Task: estimate the scalar-relativistic MP2 result for a free pair of neutral fluorine and mercury atoms (lowest potential curve found, separated-atom asymptote set to zero) (remark: not checked against measurements).
Answer: interaction energy at a separation of 0.6 Å 611.6 eV, interaction energy at a separation of 0.7 Å 355.0 eV, interaction energy at a separation of 0.8 Å 214.0 eV, interaction energy at a separation of 0.9 Å 131.8 eV, interaction energy at a separation of 1 Å 81.93 eV and interaction energy at a separation of 1.1 Å 50.52 eV

Task: estimate the scalar-relativistic Hartree-Fock result for an isolated pair of neutral P and Ge atoms (lowest electronic state found, relative to the separate atoms) (remark: not checked against measurements).
Answer: interaction energy at a separation of 0.5 Å 957.6 eV, interaction energy at a separation of 0.6 Å 541.7 eV, interaction energy at a separation of 0.7 Å 306.9 eV, interaction energy at a separation of 0.8 Å 183.4 eV, interaction energy at a separation of 0.9 Å 115.9 eV and interaction energy at a separation of 1 Å 76.06 eV

Q: What does scalar-relativistic Hartree-Fock give for a free pair of neutral chlorine and antimony atoms (lowest potential curve found, separated-atom asymptote set to zero) (remark: not checked against measurements)?
A: The interaction energy at a separation of 0.25 Å is 9090.1 eV, the interaction energy at a separation of 0.3 Å is 6078.4 eV, the interaction energy at a separation of 0.35 Å is 4137.8 eV, the interaction energy at a separation of 0.4 Å is 2907.2 eV, the interaction energy at a separation of 0.45 Å is 2112.5 eV and the interaction energy at a separation of 0.5 Å is 1580.8 eV.

Q: What does scalar-relativistic LDA give for an isolated pair of neutral B and Cu atoms (lowest electronic state found, relative to the separate atoms) (remark: not checked against measurements)?
A: The interaction energy at a separation of 1.4 Å is -0.889 eV, the interaction energy at a separation of 1.5 Å is -2.239 eV and the interaction energy at a separation of 1.6 Å is -3.030 eV.

Q: What does scalar-relativistic MP2 give for a free pair of neutral argon and rhodium atoms (lowest potential curve found, separated-atom asymptote set to zero) (remark: not checked against measurements)?
A: The interaction energy at a separation of 0.7 Å is 507.9 eV, the interaction energy at a separation of 0.8 Å is 301.6 eV, the interaction energy at a separation of 0.9 Å is 180.8 eV, the interaction energy at a separation of 1 Å is 111.5 eV, the interaction energy at a separation of 1.1 Å is 70.51 eV and the interaction energy at a separation of 1.2 Å is 45.34 eV.

Task: estimate the scalar-relativistic LDA result for a free pair of neutral potassium and indium atoms (lowest potential curve found, separated-atom asymptote set to zero) (remark: not checked against measurements).
Answer: interaction energy at a separation of 0.6 Å 965.9 eV, interaction energy at a separation of 0.7 Å 565.2 eV, interaction energy at a separation of 0.8 Å 342.0 eV, interaction energy at a separation of 0.9 Å 217.5 eV, interaction energy at a separation of 1 Å 144.0 eV and interaction energy at a separation of 1.1 Å 97.69 eV

Task: estimate the scalar-relativistic PBE0 result for a free pair of neutral nitrogen and manganese atoms (lowest potential curve found, separated-atom asymptote set to zero) (remark: not checked against measurements).
Answer: interaction energy at a separation of 0.9 Å 30.02 eV, interaction energy at a separation of 1 Å 15.67 eV, interaction energy at a separation of 1.1 Å 7.391 eV, interaction energy at a separation of 1.2 Å 2.649 eV, interaction energy at a separation of 1.3 Å 0.142 eV and interaction energy at a separation of 1.4 Å -1.178 eV

Q: What does scalar-relativistic CCSD(T) give for a free pair of neutral calcium and chromium atoms (lowest potential curve found, separated-atom asymptote set to zero) (remark: not checked against measurements)?
A: The interaction energy at a separation of 1.2 Å is 30.79 eV, the interaction energy at a separation of 1.3 Å is 20.37 eV, the interaction energy at a separation of 1.4 Å is 13.65 eV, the interaction energy at a separation of 1.5 Å is 9.378 eV, the interaction energy at a separation of 1.6 Å is 6.789 eV and the interaction energy at a separation of 1.8 Å is 5.216 eV.